Computed values

Compound  Space group  Case  Functional  Remark  Result
β-Si3N4 (0001) surface  -  7.3 Å film  DFT (PBEsol)  -  ionization energy 5.8 eV
hafnium tungsten titanium oxide HfWTi2O8  #25  -  DFT (PBEsol)  -  a 3.963 Å; b-axis lattice constant 6.403 Å; lattice constant c 8.167 Å
gallium aluminum phosphide Ga2AlP3  #44  (100) surface plane, 3.9 Å film  DFT (PBE)  -  ionization energy 5.6 eV
tantalum niobium molybdenum phosphide TaNbMoP3  #38  -  rSCAN  doubtful: it includes the strain energy of another functional's geometry  formation energy per atom -1.0 eV/atom
Hg2SSe (11-20) surface  #156  8.7 Å film  DFT (PBE)  -  average nearest-neighbor distance 2.549 Å; height difference between the highest and lowest nuclei in the film 7.147 Å; shortest interatomic distance 2.504 Å
Pb  -  (0001) film, about 15 Å thick, with Cd for the outermost Pb  DFT (PBEsol)  -  workfunction 3.9 eV
cubic WNiSr2O6  -  -  DFT (PBE)  -  formation energy per atom -2.4 eV/atom
InS  P-6m2  sheet, 1 layer  PBE0@PBE  -  ionization energy 7.3 eV